Relaxed structures from a DFT study of a free-standing 0.68 nm thick (111) film of ScAl (Pm-3m); 7 atomic layers, both faces Al-terminated

They can include metastable forms, forms that only their symmetry keeps from distorting, and reference structures, such as a clean host or a free molecule. Many lattices were held, and may come from another functional.

A film (4 Al and 3 Sc atoms), relaxed in PBEsol:
7
Lattice="4.7708 0 0 2.3854 4.1317 0 0 0 20.8" pbc="T T F"
Al 0 0 7.632
Sc 2.385 1.377 8.463
Al 4.771 2.754 9.285
Sc 0 0 10.4
Al 2.385 1.377 11.515
Sc 4.771 2.754 12.337
Al 0 0 13.168

A film (4 Al and 3 Sc atoms), relaxed in r2SCAN:
7
Lattice="4.7708 0 0 2.3854 4.1317 0 0 0 20.8" pbc="T T F"
Al 0 0 7.601
Sc 2.385 1.377 8.352
Al 4.771 2.754 9.296
Sc 0 0 10.4
Al 2.385 1.377 11.504
Sc 4.771 2.754 12.448
Al 0 0 13.199
